Simulation summary

otherwise H-terminated Si(110), band of the Si-H stretch of SiH bonded to Ge and two Si (one mode per cell) at the reacting site before the step Cl* + H* → HCl(g) (at two bonded surface atoms (Ge-Cl and Ge-H)), 1.3 nm² cell by PBEsol -> average length of the stretching bonds 1.506 Å
α-cristobalite SiO2(101) with 4.9 single silanols per nm², band of the O-H stretch of OH bonded to Hf (the 2nd highest in wavenumber of 3 such; one mode per cell) at the reacting site before the step Hf-O-H* + SiH3(NiPr2) → Hf-O-SiH3* + HNiPr2 (earlier: HfCl4 binds at O-H and loses Cl as HCl, then H2O replaces the grafted group's Cl with OH, releasing HCl (three times)), 1.6 nm² cell by r2SCAN+rVV10 -> average length of the stretching bonds 0.959 Å, Cartesian IFC between the bonded atoms in the bond direction 51.2 eV/Å²
β-Si3N4(0001) surface terminated with 6.0 NH2 and 6.0 NH per nm², band of the N-H stretch of NH bonded to two Si (the lower in wavenumber of 2 such; one mode per cell) at the reacting site after the step N-H* + Hf(OMe)4 → N-Hf(OMe)3* + MeOH, 1.5 nm² cell by rev-vdW-DF2 (remark: the product may have lower forms) -> average length of the stretching bonds 1.025 Å
hydroxylated monoclinic HfO2(-111), with 2.3 terminal OH and 2.3 bridging OH per nm², band of the O-H stretch of hydrogen-bonded OH bonded to two Hf (one mode per cell) at the reacting site after the step OH* + EtSH → SEt* + H2O, 1.3 nm² cell by PBEsol (remark: the product may have lower forms) -> average length of the stretching bonds 1.021 Å
hydrogen-terminated germanium (111) with one hydrogen atom on every surface atom, band of the symmetric Hf-Cl stretch of Cl bonded to Hf (one mode per cell) at the reacting site after the step Ge-H* + HfCl4 → Ge-HfCl3* + HCl, 1.2 nm² cell by r2SCAN+rVV10 (remark: the product may have lower forms) -> average length of the stretching bonds 2.299 Å, Cartesian IFC between the bonded atoms in the bond direction 16.3 eV/Å²
OH-terminated α-Al2O3(0001) with 15.3 bridging OH nm⁻², band of the O-H stretch of hydrogen-bonded OH bonded to two Al (2 modes per cell) at the reacting site before the step O-H* + Hf(MeCp)2Me(OMe) → O-Hf(MeCp)2(OMe)* + CH4, 1.4 nm² cell by PBEsol -> average length of the stretching bonds 0.989 Å
clean Ru(0001), band of the Al-Cl stretch of Cl bonded to Al and Ru (one mode per cell) at the reacting site after the step AlCl3 → AlCl2* + Cl*, 1.0 nm² cell by rev-vdW-DF2 (remark: the product may have lower forms) -> average length of the stretching bonds 2.283 Å